Calculated properties

Zn3Ni2Hf3 in P-62m by r2SCAN → reflectance at 450 nm 52 %, reflectance at 550 nm 54 %, reflectance at 633 nm 58 %, reflectance at 650 nm 58 %
Zn3Pd2Hf2 in C2/m by r2SCAN → reflectance at 450 nm 48 %, reflectance at 550 nm 52 %, reflectance at 633 nm 58 %, reflectance at 650 nm 59 %
Sn2InPt2 in P6_3/mmc by r2SCAN → reflectance at 450 nm 59 %, reflectance at 550 nm 54 %, reflectance at 633 nm 54 %, reflectance at 650 nm 55 %
IrRuScY in F-43m by r2SCAN → reflectance at 450 nm 36 %, reflectance at 550 nm 40 %, reflectance at 633 nm 54 %, reflectance at 650 nm 56 %
La4C2Cl5 in Immm by r2SCAN+rVV10 → reflectance at 450 nm 30 %, reflectance at 550 nm 29 %, reflectance at 633 nm 24 %, reflectance at 650 nm 24 %
Ru6TaHf5 in Immm by r2SCAN → reflectance at 450 nm 49 %, reflectance at 550 nm 49 %, reflectance at 633 nm 51 %, reflectance at 650 nm 51 %
Sn4SbP2 in R-3m by r2SCAN+rVV10 → reflectance at 450 nm 79 %, reflectance at 550 nm 76 %, reflectance at 633 nm 76 %, reflectance at 650 nm 76 %
SnTl3Li4 in I4/mmm by r2SCAN → reflectance at 450 nm 89 %, reflectance at 550 nm 91 %, reflectance at 633 nm 91 %, reflectance at 650 nm 91 %
full-Heusler Pd2MgSb by r2SCAN → reflectance at 450 nm 48 %, reflectance at 550 nm 48 %, reflectance at 633 nm 39 %, reflectance at 650 nm 37 %
Mg8Ag2Sn in C2/m by r2SCAN → reflectance at 450 nm 80 %, reflectance at 550 nm 78 %, reflectance at 633 nm 80 %, reflectance at 650 nm 80 %
Zn4Cu2La in I4/mmm by r2SCAN → reflectance at 450 nm 66 %, reflectance at 550 nm 59 %, reflectance at 633 nm 60 %, reflectance at 650 nm 61 %
CuNi3 in R-3m by r2SCAN → reflectance at 450 nm 65 %, reflectance at 550 nm 67 %, reflectance at 633 nm 69 %, reflectance at 650 nm 68 %
In4AgPt3Sr2 in P-4m2 by r2SCAN → reflectance at 450 nm 53 %, reflectance at 550 nm 65 %, reflectance at 633 nm 65 %, reflectance at 650 nm 65 %
Ga3PtSr in Cmcm by r2SCAN → reflectance at 450 nm 51 %, reflectance at 550 nm 60 %, reflectance at 633 nm 63 %, reflectance at 650 nm 62 %
In5AgO8 in F-43m by r2SCAN → reflectance at 450 nm 15 %, reflectance at 550 nm 13 %, reflectance at 633 nm 12 %, reflectance at 650 nm 12 %
Sc6SiP2S3 in C2/m by r2SCAN → reflectance at 450 nm 33 %, reflectance at 550 nm 36 %, reflectance at 633 nm 36 %, reflectance at 650 nm 36 %
SnCu2Sr2 in Immm by r2SCAN → reflectance at 450 nm 46 %, reflectance at 550 nm 59 %, reflectance at 633 nm 61 %, reflectance at 650 nm 61 %
IrNi4Y2Ge3 in P-4m2 by r2SCAN → reflectance at 450 nm 48 %, reflectance at 550 nm 54 %, reflectance at 633 nm 57 %, reflectance at 650 nm 57 %
Y8CP3Te4 in R-3m by r2SCAN+rVV10 → reflectance at 450 nm 30 %, reflectance at 550 nm 31 %, reflectance at 633 nm 31 %, reflectance at 650 nm 31 %
MoTaCe2N6 in P2_1/c by r2SCAN → reflectance at 450 nm 41 %, reflectance at 550 nm 45 %, reflectance at 633 nm 45 %, reflectance at 650 nm 46 %
ZnIrNiTa in F-43m by r2SCAN → reflectance at 450 nm 50 %, reflectance at 550 nm 48 %, reflectance at 633 nm 50 %, reflectance at 650 nm 50 %
CuLaGe3 in P2/m by r2SCAN → reflectance at 450 nm 55 %, reflectance at 550 nm 55 %, reflectance at 633 nm 57 %, reflectance at 650 nm 58 %
Pt3RhSr2As4 in P-4m2 by r2SCAN → reflectance at 450 nm 34 %, reflectance at 550 nm 45 %, reflectance at 633 nm 55 %, reflectance at 650 nm 57 %
AlGa2Co3 in P4/mmm by r2SCAN → reflectance at 450 nm 42 %, reflectance at 550 nm 47 %, reflectance at 633 nm 50 %, reflectance at 650 nm 50 %